Computed values

MoSi2, surface step with line direction [1-11] on the (110) plane, C11b structure, unreconstructed, one layer high, from the vicinal (2 1 -1) surface with terraces 5.9 Å wide, third lowest-energy edge termination in PBEsol at midway chemical potentials, whose least coordinated atom is Mo with 5 neighbours, with 1 fewer Si atom per period than the crystal and its terraces would have | r2SCAN+rVV10 on rescaled PBEsol geometries (remark: such dipoles came out smaller than the few measured ones) | step dipole moment per period (positive if it lowers the work function) 0.338 D
Cu (Fm-3m, No. 225), densely packed, square-faceted A step on the (111) facet, vicinal model: unreconstructed (557), single-height steps, terrace width = 12.4 Å | r2SCAN+rVV10 on rescaled PBEsol geometries (remark: such dipoles came out smaller than the few measured ones) | step dipole moment per period (positive if it lowers the work function) 0.136 D
Co (P6_3/mmc, No. 194), open [1-100] step on the (0001) surface, unreconstructed monolayer-high steps modeled by a (11-26) vicinal slab with 3.7 Å terraces, mean value for the two steps that alternate | PBEsol (remark: such dipoles came out smaller than the few measured ones) | step dipole moment per period (positive if it lowers the work function) 0.330 D
Al (Fm-3m, No. 225), open [11-2] step on the (111) surface, vicinal model: unreconstructed (465), single-height steps, terrace width = 14.2 Å | LDA on rescaled PBEsol geometries (remark: such dipoles came out smaller than the few measured ones) | step dipole moment per period (positive if it lowers the work function) -0.106 D
NiAl (Pm-3m), step along [010] on the Al-ended (100) surface, unreconstructed, one layer high, from the vicinal (201) surface with terraces 5.7 Å wide, second lowest-energy edge termination in PBEsol at midway chemical potentials, whose least coordinated atom is Al with 6 neighbours, with 0.5 more Al atoms per period than the crystal and its terraces would have | LDA on rescaled PBEsol geometries (remark: such dipoles came out smaller than the few measured ones) | step dipole moment per period (positive if it lowers the work function) -0.191 D
NiSi2, densely packed, square-faceted A step on the (111) facet, CaF2-type, unreconstructed vicinal (112), 8.8 Å wide terraces terminated by a complete Si-Ni-Si trilayer, stoichiometric monolayer-high step, lowest-energy edge (PBEsol, midpoint of the chemical potential range), least coordinated atom Si (CN = 5) | RPBE on rescaled PBEsol geometries (remark: such dipoles came out smaller than the few measured ones) | step dipole moment per period (positive if it lowers the work function) -0.207 D
Ir (Fm-3m, No. 225), open [11-2] step on the (111) surface, vicinal model: unreconstructed (132), single-height steps, terrace width = 5.4 Å | RPBE on rescaled PBEsol geometries (remark: such dipoles came out smaller than the few measured ones) | step dipole moment per period (positive if it lowers the work function) 0.325 D
Mo (Im-3m), step along [1-11] on the (110) surface, unreconstructed, one layer high, from the vicinal (4 3 -1) surface with terraces 8.9 Å wide | PBEsol (remark: such dipoles came out smaller than the few measured ones) | step dipole moment per period (positive if it lowers the work function) 0.161 D